Simulation summary

1. ordered Cs0.25Rb0.25K0.5NaSe (space group I4mm): r2SCAN hole mass (harmonic mean over directions) 1.328 m_e, energy of mixing from RbKNa2Se2 and CsKNa2Se2 in the P4mm structure 1.074 meV/atom